DFT results

Calculations on NaLiCa2AsP (space group Pmm2) (1 + 1 superlattice) with r²SCAN yield an enthalpy of formation of -1.07 eV atom⁻¹.

Calculations on LaTaSbO (space group P4/nmm) with WC yield an enthalpy of formation of -1.72 eV atom⁻¹.

Experiment gives SrMoO4 (I41/a) a formation enthalpy of -370 kcal/mol (298 K). With HSE06, we obtain for SrMoO4 (space group P21/m) an enthalpy of formation of -2.50 eV atom⁻¹.

Calculations on MgCu3B (space group P63/mmc) with PET-OMAD-S (machine-learned potential) yield an enthalpy of formation of 0.08 eV atom⁻¹.

Calculations on Y2ScInN4 (space group Pmmm) with PBEsol yield an enthalpy of formation of -1.37 eV atom⁻¹.

Calculations on ordered AuBr₀.₅I₀.₅ (space group No. 101) with HSE06+D3(BJ) (remark: doubtful: it relaxed to a cell whose proportions differ from the given one's by over 8%) yield an enthalpy of formation of -0.21 eV atom⁻¹.

With SevenNet-l3i5 (machine-learned potential), we obtain for CdHg₂Te₃ (space group No. 36) an enthalpy of formation of -0.27 eV atom⁻¹.

With SCAN, we obtain for CrAlGa₃ (space group No. 166) an enthalpy of formation of -0.08 eV atom⁻¹.

With MACE-MPA-0 (machine-learned potential), we obtain for stannite MgCu₂SnS₄ an enthalpy of formation of -0.61 eV atom⁻¹.

With PET-MAD-S 1.6 (machine-learned potential), we obtain for TlGaCl3F3 (space group P1) an enthalpy of formation of -1.70 eV atom⁻¹.

With PBEsol, we obtain for BaPbSe₂ (space group No. 123) an enthalpy of formation of -1.28 eV atom⁻¹.

Calculations on Sc₂AuCuGe₂ (space group No. 156) with vdW-DF3-opt2 yield an enthalpy of formation of -0.72 eV atom⁻¹.

Calculations on Ti₂PtPd (space group No. 123) with optB86b-vdW yield an enthalpy of formation of -0.74 eV atom⁻¹.

Calculations on CuMg₃Zn₂ (space group No. 38) with HSE06 yield an enthalpy of formation of -0.06 eV atom⁻¹.

Calculations on Ni₂Si₃ (space group No. 194) with OFR2 yield an enthalpy of formation of -0.40 eV atom⁻¹.

With PBEsol, we obtain for Rb₂AuF (space group No. 166) an enthalpy of formation of -1.32 eV atom⁻¹.

Calculations on YScCuIn (space group No. 216) with PBEsol yield an enthalpy of formation of -0.33 eV atom⁻¹.

Calculations on ordered Hf₀.₅Zr₀.₅Ge (space group No. 166) with TPSS yield an enthalpy of formation of -0.71 eV atom⁻¹.

Calculations on Ta₂NbPt (space group No. 123) with PBEsol yield an enthalpy of formation of -0.34 eV atom⁻¹.

Calculations on TiWSSe₃ (space group No. 156) with PBEsol (remark: doubtful: it includes the strain energy of another functional's geometry) yield an enthalpy of formation of -0.85 eV atom⁻¹.

With WC, we obtain for HfTi₂GeO₈ (space group No. 10) (remark: doubtful: it includes the strain energy of another functional's geometry) an enthalpy of formation of -2.92 eV atom⁻¹.

With GAM, we obtain for ZrNbSi (space group Ima2) an enthalpy of formation of -0.99 eV atom⁻¹.

Calculations on Ti2RhC (space group P63/mmc) with r2SCAN+SOC yield an enthalpy of formation of -0.85 eV atom⁻¹.

Calculations on Mg₃MoO₆ (space group No. 146) with r²SCAN yield an enthalpy of formation of -2.64 eV atom⁻¹.

Calculations on ordered HgSe₀.₂₅Te₀.₇₅ (space group No. 6) with PBEsol+D3 yield an enthalpy of formation of -0.10 eV atom⁻¹.

Calculations on Ca₃NbN₃ (space group No. 63) with SCAN (remark: doubtful: it includes the strain energy of another functional's geometry) yield an enthalpy of formation of -1.20 eV atom⁻¹.

Calculations on Cd₆Se₄TeS (space group No. 8) with PBEsol yield an enthalpy of formation of -0.52 eV atom⁻¹.

With r²SCAN, we obtain for Sr3Tl2As4 (space group C2/m) (remark: doubtful: it includes the strain energy of another functional's geometry) an enthalpy of formation of -0.79 eV atom⁻¹.

With WC, we obtain for BaPdAlSi₂ (space group No. 107) an enthalpy of formation of -0.53 eV atom⁻¹.

Calculations on Hf₃S₄Se₂ (space group No. 156) with rev-vdW-DF2 (remark: doubtful: it includes the strain energy of another functional's geometry) yield an enthalpy of formation of -1.64 eV atom⁻¹.

With OFR2, we obtain for Cu2ZnSnS2Se2 (space group Fmm2) (remark: doubtful: it includes the strain energy of another functional's geometry) an enthalpy of formation of -0.47 eV atom⁻¹.

Calculations on Ba₂RuTlO₆ (space group No. 225) with LDA (remark: not the ground state; doubtful: it includes the strain energy of another functional's geometry) yield an enthalpy of formation of -1.99 eV atom⁻¹.